Computed values

| Crystal | Space group | Functional | Result |
|---|---|---|---|
| IrGaSn | F-43m | r²SCAN | density 10.95 g/cm3; E$_{hull}$ (compound itself excluded from the hull) 77 meV/atom; cohesive energy per atom 4.73 eV per atom; DOS at the Fermi level 0.51 per eV per atom |
| tetragonal ZnSO$_4$ | I$\bar{4}$ | HSE | calculated bandgap energy 6.69 eV |
| orthorhombic Ir$_2$LaB$_2$ | Fddd | r²SCAN | density 11.80 g/cm3; E$_{hull}$ (compound itself excluded from the hull) -63 meV/atom; cohesive energy per atom 6.96 eV per atom; DOS at the Fermi level 0.41 per eV per atom |
| MgO: MgO with 2 B and 1 N added, and 1 Mg and 1 O removed, in charge state +1, structure a4c6ec | - | r²SCAN | E − E$_{start}$ -0.53 eV |